interstitial H in amorphous In-Si-Zn oxide (In:Si:Zn = 3:1:2), mean over sites by HSE06 hybrid DFT (remark: a learned potential made the glass; not checked against measurements; some of its traps are shallow in r2SCAN, and may ionise in a larger cell) -> hydride-to-hydroxyl conversion energy at charge -1 with two electrons trapped beside the OH -0.50 eV
amorphous oxide of In and Zn in the atomic ratio 1:2, O atom (bonded to 1 In and 3 Zn; 3.54 Å from the defect) at interstitial H (charge -1; as a hydroxyl; nearest metals Zn at 2.5 Å, Zn at 2.7 Å, In at 2.8 Å, Zn at 2.8 Å and In at 3.1 Å) by LAK on r2SCAN geometries (remark: such values missed their lab check; a learned potential made the glass; it may ionize in a larger cell; metals trap two of the electrons, and in HSE06 such forms are almost never as stable as charge +1; includes a lasting rearrangement of the glass) -> C_Q(¹⁷O) -1.52 MHz
clean Nb(110), ordered monolayer of the carboxylic acid C7H6O2 (R-COOH → RCOO* + ½ H2, R = phenyl), 2-molecule cell, 3.72 molecules/nm² by optB88-vdW on rev-vdW-DF2 geometries (remark: this kind of calculation missed its lab check; such changes were mostly too negative; noisy by about 0.05 eV; a carboxylate has bent over, and binds through its carbon too) -> WF shift vs. uncoated substrate -1.08 eV
In_ad on free-standing ML GaS by HSE06 hybrid DFT (remark: such sites, shapes and spins missed their lab check) -> N_↑ − N_↓ (q = +1) 0.0 Bohr magnetons, d(In–S) to the nearest neighbour at q = +1 3.12 Å, vertical distance of In above the outermost atomic plane, charge +1 2.34 Å, Bader charge of the In atom in charge state +1 0.79 e, N_↑ − N_↓ (q = 0) 1 Bohr magnetons, d(In–S) to the nearest neighbour at q = 0 3.00 Å
B1 MgO, substitutional Zn on the Mg site, charge +1, spin 1/2, about D2h symmetry, nucleus: O with 1 Zn at 2.02 Å and 5 Mg at 2.13 to 2.23 Å, with the most spin, mean of 2 alike by HSE06 hybrid DFT -> p-orbital spin population in the atom's PAW sphere 0.204 electrons
α-quartz SiO2(0001), geminal silanol density 9.7 nm⁻², loaded with 2.8 nm⁻² HCl, one impact of a neutral 25 eV Ar atom, perpendicular incidence, aimed 0.1 Å off the highest Si atom, path 1.83 Å from H (1.2 Å above the top) and 1.46 Å from H (0.7 Å above the top), substrate at 0 K, depths from the host's highest atom, positive downward, negative above by r2SCAN molecular dynamics (remark: the total energy wasn't well conserved; one trajectory, not a mean) -> total kinetic energy of the slab atoms after 1.2 fs 0.00 eV, total kinetic energy of the slab atoms after 7.1 fs 0.00 eV, total kinetic energy of the slab atoms after 13 fs 0.00 eV, total kinetic energy of the slab atoms after 19 fs 0.03 eV, total kinetic energy of the slab atoms after 25 fs 0.15 eV, total kinetic energy of the slab atoms after 31.1 fs 0.48 eV
Ag-doped Σ9 (221)[1-10] symmetric tilt grain boundary of fcc Rh, solute concentration at the boundary of 1 atom/0.87 nm² by r2SCAN meta-GGA (remark: not checked against measurements; the host has moments that may be an artifact) -> surface segregation energy from a substitutional site in bulk Rh, solute left at its as-cleaved site (negative if bound) -1.04 eV
a single Na adatom on bare θ-TaN(0001), ending in Ta by rev-vdW-DF2 -> closest Ta separation at the energetically most favourable adsorption site 3.28 Å, height h at the preferred adsorption site, above the top atom of the clean surface 2.80 Å, net Bader charge at the lowest-energy adsorption site 0.77 e, unsigned Hirshfeld spin moment of the adatom in its ground-state adsorption site 0.00 Bohr magnetons
amorphous oxide of Ga and Zn in the atomic ratio 5:1, O atom (neighbours Ga at 1.77 Å (which has 4 O), Ga at 1.90 Å (5 O); 3.57 Å from the defect) at an O vacancy holding one H (charge -1; as H on metal; the missing O was bonded to 3 Ga; nearest metals Ga at 1.6 Å, Ga at 2.1 Å, Ga at 2.2 Å, Zn at 3.2 Å and Ga at 3.6 Å) by LAK ΔSCF on r2SCAN geometries (remark: not checked against measurements; a learned potential made the glass; metals trap two of the electrons; without the cell's charged background, about 0.2 eV higher per unit of positive charge) -> O 1s core-level shift (CLS) from the mean O binding energy in the pristine film -1.21 eV
Si4O5N2 (amorphous), one NH3 molecule, at one cell's bottleneck, in a ring of 8 Si, 3 N and 5 O atoms, centred 2.03 Å from the nearest atom of the undisturbed glass, closest contact H to O 1.94 Å, at the transition state by r2SCAN+rVV10 (remark: a learned potential made the glass; a lower path may be missing) -> 7th highest harmonic vibrational wavenumber of the guest in the rigid glass 740 cm⁻¹, 8th highest harmonic vibrational wavenumber of the guest in the rigid glass 460 cm⁻¹, 9th highest harmonic vibrational wavenumber of the guest in the rigid glass 400 cm⁻¹, 10th highest harmonic vibrational wavenumber of the guest in the rigid glass 310 cm⁻¹, 11th highest harmonic vibrational wavenumber of the guest in the rigid glass 220 cm⁻¹
copper substituting for indium near the interface of amorphous HfO2 on amorphous In3GaZn2O8, 0.6 Å into the amorphous In3GaZn2O8 from interface 2, at a site bonded to 6 O, Fermi level at the VBM of amorphous In3GaZn2O8, against fcc Cu and tetragonal In by HISS (remark: one site in one model; not converged with the cell's size; a hybrid's energy for a metal is a doubtful reference; not checked against measurements) -> formation energy (q = 0) 4.28 eV
Pd2Al3 intermetallic (space group P-3m1), self-supporting film (orientation (10-10), thickness 3 nm), 25 atomic planes thick, aluminum outermost on each side by PBEsol on rescaled r2SCAN geometries -> N(E_F) 0.242 states/(eV atom)
a-In–Ga–Zn–O with cation ratio In:Ga:Zn = 3:2:1, Ga atom (bonded to 4 O; to 5 O without the defect; 3.62 Å from the defect) at interstitial H (charge -1; as H on metal; nearest metals Ga at 1.7 Å, Zn at 1.7 Å, Ga at 2.4 Å, In at 2.9 Å and In at 2.9 Å) by r2SCAN meta-GGA (remark: such values missed their lab check; a learned potential made the glass; usually not the lowest form at this charge) -> NQCC C_Q for Ga-71 12.4 MHz, EFG asymmetry parameter η 0.43
antipolar Pbca ZrO2 (001) slab in vacuum (6 cation layers), indexed with a = 10.1 Å, b = 5.3 Å, c = 5.1 Å, 2 × (O → NH) per 53 Å² on each surface by one-shot HSE06 on r2SCAN+rVV10 orbitals and geometries (remark: not checked against measurements; sensitive to the arrangement of H; the k-mesh can miss a band edge) -> χ (bulk CBM, two-surface average) 2.25 eV
single Sb adatom on the Ni(100) surface by transition-state theory on RPBE (remark: the same calculation in r2SCAN+rVV10 missed its lab check on barriers; the prefactor is assumed, and may be tenfold off) -> rate per path of the adatom exchange mechanism with a surface-layer atom at 25 °C 2.9e-08 s⁻¹, rate per path of the adatom exchange mechanism with a surface-layer atom at 100 °C 0.00029 s⁻¹, rate per path of the adatom exchange mechanism with a surface-layer atom at 250 °C 11 s⁻¹, rate per path of the adatom exchange mechanism with a surface-layer atom at 400 °C 3600 s⁻¹
lone gallium adatom on monolayer WSe2 by HSE06+D3(BJ)//r2SCAN+rVV10 (remark: the same calculation in r2SCAN+rVV10 missed its lab check on metal adatoms) -> E_ad, free-atom reference (negative for exothermic adsorption) -1.074 eV
bare (110) surface of rutile TiO2, etch step *TiF + HF(g) → *TiF-F + H (on 1 O) (HF splitting its H-F bond; once the site has reacted with 1 HF), 1.15 nm^2 surface supercell by ωB97M-V//r2SCAN+rVV10 (remark: not checked against measurements; sensitive to the slab's thickness) -> initial-state adsorption energy E_ads (negative values indicate binding) -0.84 eV, reaction energy ΔE_r from the isolated reactants to the product -0.23 eV
clean Ir(111), band of the wag of CH2 bonded to C and Ir (one mode per cell) at the reacting site after the step Pt(MeCp)Me3 → C9H15Pt* + H* (Pt(MeCp)Me3 dissociates at a C-H bond of the ring's methyl), supercell cross-section 1.0 nm² by r2SCAN+rVV10 (remark: not checked against measurements; the product may have lower forms) -> out-of-plane IR intensity per cell 1.5 km/mol
the reaction MoO2Cl2* → MoO2Cl* + Cl* on Si-terminated tetragonal MoSi2(112) precovered with 4.0 N(CH3)2 per nm², 1.24 nm² cell by harmonic transition-state theory on rev-vdW-DF2 (remark: this method missed its lab check on clean surfaces' barriers; the saddle has no imaginary mode on a rigid slab; the surface itself rearranges; any barrier to entering the layer is left out; may be too fast, as any rise to the separated fragments isn't counted) -> log10 of the reactive sticking probability at 300 °C, assuming no blocking by the layer 0.0
chlorine incorporated in place of oxygen in an amorphous oxide of In, Ga and Zn in the atomic ratio 3:1:1, on a fourfold-coordinated O site with Zn (2.00, 2.06 Å) and In (2.12, 2.21 Å) neighbors in the defect-free host by HISS (remark: a learned potential made the glass; not checked against measurements; one site in one model) -> Fermi level, counted upwards from the conduction band minimum, at which the ion takes two electrons and parts into a neutral O vacancy and a distant ion (charge +1) 0.40 eV
amorphous oxide of In and Zn in the atomic ratio 1:3, In atom (bonded to 4 O and 1 H; to 5 O without the defect; 1.83 Å from the defect) at an O vacancy holding one H (charge +1; as H on metal; the missing O was bonded to 1 In and 3 Zn; nearest metals In at 1.8 Å, Zn at 2.1 Å, Zn at 2.2 Å, Zn at 2.2 Å and In at 3.3 Å) by HSE06 on r2SCAN geometries (remark: such values missed their lab check, which had only other elements; a learned potential made the glass) -> QCC C_Q for In-115 185 MHz
SiC (space group F-43m), constant hydrostatic P = −2 GPa, tension ∥ [100], other σ_ij relaxed, σ and ε referenced to the state under P alone by r2SCAN meta-GGA -> minimum phonon frequency over q-points commensurate with a small supercell at a tensile strain of 30% (excluding acoustic modes at Γ, imaginary given as negative) 5.13 THz
reaction MoO2(acac)2* + O* → MoO2(acac)* + CH3C(O)2CHC(CH3)O* on Mo(321) precovered with 7.8 O per nm², 1.67 nm² cell, acac: acetylacetonate by harmonic transition-state theory on r2SCAN+rVV10//rev-vdW-DF2 (remark: the same calculation in rev-vdW-DF2 missed its lab check on clean surfaces' barriers; the layer rearranges into a higher form than its reference, and a lower one may exist; only an estimate, as no saddle converged; may be too fast, as any rise to the separated fragments isn't counted) -> log10(k_f/s⁻¹) at 200 °C, per site at unit coverages -19.3, log10(k_f/s⁻¹) at 300 °C, per site at unit coverages -14.1, log10(k_f/s⁻¹) at 400 °C, per site at unit coverages -10.5
zinc-blende BP, substitutional As on the B site, neutral charge state by HSE06 (partly with r2SCAN force constants) + T-matrix (remark: not checked against measurements; rough, as its electronic state depends on the k-points; the force constants are rough) -> lowest phonon scattering resonance frequency (sharp or broad) from phase-shift analysis 3.4 THz